Computed values

Crystal	Case	Theory	Result
the transition state of the gas-phase silylation Ti(CH3)Cl3 + SiHCl3 → Ti(SiCl3)Cl3 + CH4	singlet path	ωB97X-D3(BJ)	Ti···C separation in the bond undergoing cleavage 2.20 angstrom; MBO(Ti–C) for the breaking bond 0.82; H···Si separation in the bond undergoing cleavage 1.72 angstrom; MBO(H–Si) for the breaking bond 0.38; incipient Ti–Si bond distance 2.75 angstrom; Mayer bond order of the forming Ti-Si bond 0.49
post-reaction complex for the gas-phase ligand metathesis Al(CH3)2Cl + TiCl4 → Al(CH3)Cl2 + Ti(CH3)Cl3	singlet	ωB97X-D3(BJ)	Ti–C distance (bond formed in the reaction) 2.01 angstrom; MBO(Ti–C) for the bond formed during the reaction 1.24